Calculated properties

crystal, space group, method, remark, density [g/cm³]
BaSr2Fe2N4, "Immm, orthorhombic", r2SCAN meta-GGA, elastically unstable, 4.73
Cu5ZnAl4, "P4/mmm, tetragonal", r2SCAN meta-GGA, -, 6.38